* Fe8PbSbAs2 (I4mm): MACE-MPA-0 (machine-learned potential) formation energy 0.1 eV per atom
* Ga2AlSbAs2 (C2): DFT (PBE) (remark: doubtful: it includes the strain energy of another functional's geometry) formation energy -0.3 eV per atom
* GeSi<sub>11</sub> (P-4m2): DFT (PBE) formation energy 0.0 eV per atom
* Sn<sub>2</sub>Ni<sub>3</sub>Ag<sub>2</sub> (Cm): DFT-LDA (remark: doubtful: it includes the strain energy of another functional's geometry) formation energy 0.1 eV per atom
* Ge<sub>2</sub>BiSb<sub>3</sub>Te<sub>8</sub> (Cm), isolated sheet, 1-layer-thick film: rev-vdW-DF2 formation energy -0.1 eV per atom
* CoRu<sub>3</sub> (C2/m): MACE-MPA-0 (machine-learned potential) formation energy 0.1 eV per atom
* Pb<sub>2</sub>Sn<sub>2</sub>SSe<sub>2</sub>Te (Pmmm): DFT (PBEsol) formation energy -0.4 eV per atom
* Al4PAs3 (Cm): DFT-LDA (remark: doubtful: it includes the strain energy of another functional's geometry) formation energy -0.5 eV per atom
* Fe3Ni2Au3 (P2/m): DFT (PBEsol) (remark: doubtful: it includes the strain energy of another functional's geometry) formation energy 0.2 eV per atom
* hexagonal GaS: DFT-LDA formation energy -0.7 eV per atom; vs expt.: formation enthalpy = -196 kJ/mol, or -1.02 eV/atom
* MoSeTe (R3m): rVV10 (remark: doubtful: it includes the strain energy of another functional's geometry) formation energy -0.3 eV per atom
* Mg3Cd2Be2ZnS8 (P2): r2SCAN meta-GGA formation energy -1.2 eV per atom
* Zn<sub>2</sub>Mg<sub>3</sub>Cd<sub>3</sub>S<sub>5</sub>Se<sub>3</sub> (Cm): PBE+D3(BJ) (remark: doubtful: it includes the strain energy of another functional's geometry) formation energy -0.9 eV per atom
* VInC<sub>2</sub> (P6<sub>3</sub>mc): DFT (PBEsol) formation energy 0.7 eV per atom
* ordered Hf<sub>0.5</sub>Ti<sub>0.5</sub>Ge (Amm2): MACE-MPA-0 (machine-learned potential) (remark: doubtful) formation energy -0.5 eV per atom
* Al<sub>2</sub>In<sub>2</sub>SeS<sub>5</sub> (C2): r2SCAN meta-GGA (remark: doubtful: it includes the strain energy of another functional's geometry) formation energy -0.9 eV per atom